the reaction CH2CHCH2* + O* → CH2CCH2* + OH* on Ru(0001)
functional: RPBE//rev-vdW-DF2
barrier height from the separately adsorbed reactants: 1.45 eV

MoOCl4* + Zn* → MoOCl3* + ZnCl* on Mo(110) (14.3 Zn/nm² precoverage), 1.12 nm² cell
functional: RPBE//rev-vdW-DF2
remark: the barrier may be too low, as DFT didn't follow the whole path; DFT didn't follow the whole path
barrier height from the separately adsorbed reactants: 0.19 eV

reaction Rh(acac)(CO)2* + H* → Rh(CO)2* + Hacac* on Rh(111) precovered with 5.1 H per nm², 1.57 nm² cell, Hacac: acetylacetone (enol), acac: acetylacetonate
functional: optB88-vdW//rev-vdW-DF2
remark: the same calculation in rev-vdW-DF2 missed its lab check on clean surfaces' barriers; the barrier may be too low, as DFT didn't follow the whole path; DFT didn't follow the whole path
barrier height from the separately adsorbed reactants: 1.34 eV

elementary step CCHCH2CHCCHCH2CO* + O* → CCHCH2CHCCCH2CO* + OH* on Ir(111)
functional: optB88-vdW//rev-vdW-DF2
remark: the same calculation in rev-vdW-DF2 missed its lab check; the barrier may be too low, as DFT didn't follow the whole path
barrier height from the separately adsorbed reactants: 1.36 eV

reaction Ni(tmeda)Cl2* + BH2* → Ni(tmeda)Cl* + BH2Cl* on Ni(111), tmeda: tetramethylethylenediamine
functional: r2SCAN+rVV10//rev-vdW-DF2
remark: the same calculation in rev-vdW-DF2 missed its lab check; the path may rise further; the barrier may be far too high, as the path may not begin at the reactant's lowest pose; only an estimate, as no saddle converged
barrier height from the separately adsorbed reactants: 0.28 eV

reaction Ti(CH3CH(CH3)O)2* + H* → Ti(CH3CH(CH3)O)* + CH3CH(CH3)OH* on Si-terminated C49-TiSi2(021) (axes a < c < b)
functional: r2SCAN+rVV10//rev-vdW-DF2
remark: the same calculation in rev-vdW-DF2 missed its lab check; the surface itself rearranges; only an estimate, as no saddle converged
barrier height from the separately adsorbed reactants: 1.73 eV